Computed values

Ba2MgSnS5 (No. 36); r2SCAN+rVV10 and r2SCAN; strongest infrared line wavenumber: 246 1/cm; absolute infrared intensity of the most intense band: 514 km/mol; infrared intensity sum: 3306 km/mol; max. polar LO freq.: 385 1/cm